InGaZnO4 (amorphous, low density, 5.53 g/cm³), Zn atom (bonded to 4 O; 2.87 Å from the defect) at interstitial H (charge +1; as a hydroxyl; nearest metals Ga at 2.4 Å, In at 2.7 Å, Ga at 2.8 Å, Zn at 2.9 Å and In at 3.5 Å) | r²SCAN (remark: not checked against measurements; a learned potential made the glass; without the cell's charged background, about 0.2 eV higher per unit of positive charge; with the core hole its sign may differ) | Zn 1s binding energy shift in the initial-state approximation, relative to the Zn mean in the pristine film 0.07 eV | ΔE_B(Zn 1s, initial state) with respect to the same site in the defect-free cell -0.06 eV